First-principles data

clean copper (111) surface, reaction Ru(tmm)(CO)3 → Ru(tmm)(CO)2* + CO* (Ru(tmm)(CO)3 = tricarbonyl(trimethylenemethane)ruthenium) at a full inhibitor layer of isopropanol (bound by iPrOH → C3H7O* + ½ H2; 3.4 per nm²), simulation cell cross-section 1.48 nm² | r2SCAN+rVV10 (remark: the inhibitors move aside, over an unknown barrier) | atoms-in-molecules (AIM) charge of the reacting Cu atom at the transition state: 0.12 e | atoms-in-molecules (AIM) charge of the reacting Ru atom at the transition state: 0.74 e | atoms-in-molecules (AIM) charge of the reacting C atom at the transition state: 0.68 e